- α-quartz silica (P3221), point defect F_i, charge -1, atom: O with 2 Si at 1.58 to 1.73 Å, 3.4 Å from the defect: r2SCAN meta-GGA Bader charge of O (ground state) -1.60 e, change in the Bader charge of O (from the perfect crystal) 0.02 e
- α-alumina, Si_Al–O_i pair, charge state -1: r2SCAN meta-GGA Bader charge of O (one atom 0.5 Å from the defect's centre) -1.66 e, Bader charge of Al (one atom 1.5 Å from the defect's centre) 2.50 e, Bader charge of O (one atom 1.9 Å from the defect's centre) -1.67 e, Bader charge of Al (one atom 2.0 Å from the defect's centre) 2.52 e, Bader charge of Al (one atom 2.1 Å from the defect's centre) 2.51 e, Bader charge of O (one atom 2.3 Å from the defect's centre) -1.66 e
- monoclinic hafnium oxide (P21/c), point defect Y_Hf, charge state -1: r2SCAN meta-GGA Bader charge of O (one atom 3.6 Å from the defect's centre) -1.30 e, Bader charge of O (one atom 4.6 Å from the defect's centre) -1.35 e